Calculated properties

## MoSi2 [I4/mmm], free-standing 1.81 nm thick (110) film, 8 atomic layers
RPBE on rescaled r2SCAN geometries results
remark: not checked against measurements
excess energy with respect to bulk at 0 K: 0.190 eV atom⁻¹
excess energy normalized by the nominal surface area at 0 K: 2.02 J/m2

## molybdenum [Im-3m, cubic], free-standing [100] nanowire (d = 0.62 nm), 6 atoms per repeat
RPBE on rescaled r2SCAN geometries results
remark: not checked against measurements
excess energy with respect to bulk at 0 K: 1.714 eV atom⁻¹
excess energy normalized by the nominal surface area at 0 K: 2.66 J/m2

## IrAl [Pm-3m, cubic], free-standing [110] nanowire (d = 0.57 nm), 8 atoms per repeat, as Al4Ir4
r2SCAN results
remark: not checked against measurements
excess energy with respect to bulk at 0 K: 1.710 eV atom⁻¹
excess energy normalized by the nominal surface area at 0 K: 2.90 J/m2

## ruthenium [P63/mmc, hexagonal], freestanding 1.17-nm-thick (10-10)-oriented thin film, 10 atomic layers, both faces Ru-terminated and cut 0.78 Å above the next layer
RPBE on rescaled r2SCAN geometries results
remark: not checked against measurements
excess energy with respect to bulk at 0 K: 0.401 eV atom⁻¹
excess energy normalized by the nominal surface area at 0 K: 2.73 J/m2